Simulation summary

According to DFT (r2SCAN), NbKSe2 (P6_3/mmc) has a mass density of 5.25 g/cc, a decomposition energy (negative if stable) of 28 meV/atom and an E_coh of 4.27 eV/atom.